Crystal & Space group & Case & Method & Remark & WF [eV] \\
\hline
B2CTe & - & tellurium-site antimony in a sheet, 11.1% Sb substitution & r2SCAN & doubtful & 3.0 \\
PdNiGeSi & No. 31 & (100) surface, film thickness 6.9 Å & PBE & - & 4.6 \\